First-principles data

compound & space group & method & modulus of elasticity in shear [GPa] & Young's modulus of elasticity [GPa] & measured \\
\hline
Sc$_2$HfN$_3$ & P-3m1, no. 164 & DFT (PBEsol) & 180 & 430 & - \\
CaSn$_7$(SCN)$_8$F$_8$ & Cm, no. 8 & r²SCAN+rVV10 & 9 & 24 & - \\
Y$_6$InSi$_2$ & Immm, no. 71 & DFT (r2SCAN) & 39 & 97 & - \\
Heusler LiPd$_2$Ge & Fm-3m, no. 225 & DFT (r2SCAN) & 35 & 96 & - \\
Co$_{13}$Au$_2$ & P-1, no. 2 & DFT (r2SCAN) & 69 & 185 & - \\
HfZr$_2$N & Cmc2$_1$, no. 36 & DFT (r2SCAN) & 78 & 198 & - \\
dolomite-type SrSn(BO$_3$)$_2$ & - & DFT (r2SCAN) & 53 & 138 & - \\
Nb$_2$PtAl$_3$ & P6$_3$/mmc, no. 194 & r²SCAN+rVV10 & 116 & 287 & - \\
BaTa$_2$O$_6$ & P-31m, no. 162 & r²SCAN+rVV10 & 40 & 107 & - \\
CaCu$_2$Al & P6$_3$/mmc, no. 194 & DFT (r2SCAN) & 34 & 87 & - \\
Sc9In3N2 & P4/mmm & r²SCAN+rVV10 & 73 & 175 & - \\
Sc$_2$GaS & Cmcm, no. 63 & DFT (r2SCAN) & 60 & 149 & - \\
Y$_2$Te$_5$ & Cmcm, no. 63 & DFT (PBEsol) & 24 & 62 & - \\
AgCd2AlTe4 & I-42m & DFT (r2SCAN) & 15 & 41 & - \\
Rh$_2$Cu & P-3m1, no. 164 & DFT (r2SCAN) & 115 & 296 & - \\
A15 Mo3Si & Pm-3n & r²SCAN+rVV10 & 144 & 368 & Young's modulus 304.11 GPa \\
ThNi2Zn3 & P6/mmm & DFT (r2SCAN) & 50 & 133 & - \\
MnGa$_4$O$_8$ & C2/m, no. 12 & DFT (r2SCAN) & 80 & 207 & - \\
Sc$_4$Mg$_3$ & I4/mmm, no. 139 & r²SCAN+rVV10 & 27 & 70 & - \\
Sc$_3$Au$_2$In$_3$ & P-62m, no. 189 & DFT (r2SCAN) & 44 & 113 & - \\
Gd$_3$Pd$_2$In$_3$ & P-62m, no. 189 & DFT (r2SCAN) & 32 & 84 & - \\
Mo₂Se₃Tc & P2₁/m & DFT (r2SCAN) & 13 & 34 & - \\
Ta$_3$Al$_3$C & Fd-3m, no. 227 & DFT (r2SCAN) & 124 & 309 & - \\
CsUSbO$_6$ & Imma, no. 74 & DFT (r2SCAN) & 62 & 153 & - \\